Simulation summary

compound & case & method & magnetic moment within the departing fragment's atomic spheres (at 13.99 fs) [μB] & magnetic moment within the departing fragment's atomic spheres (at 27.19 fs) [μB] & magnetic moment within the departing fragment's atomic spheres (at 44.79 fs) [μB] & magnetic moment within the departing fragment's atomic spheres (at 62.39 fs) [μB] & magnetic moment within the departing fragment's atomic spheres (at 82.19 fs) [μB] & magnetic moment within the departing fragment's atomic spheres (at 108.59 fs) [μB] \\
\hline
initially bare Mo(110), then modified (added H: 1.2 per nm²) & recoil ejection of MoH from the surface, kick along the outward normal to the group MoH as a whole with ligands that it shared with its neighbours, which has 10 Mo-Mo and 2 H-Mo bonds to the surface and whose Mo lies 1.11 Å below the highest atom, 0.84 nm² cell at 0 K, one trajectory after a recoil of 7.852 eV, the departing fragment being the kicked atoms with any ligands that hung on them, less any that have broken away & r2SCAN molecular dynamics & 0.00 & 2.20 & 3.26 & 3.74 & 4.14 & 4.34 \\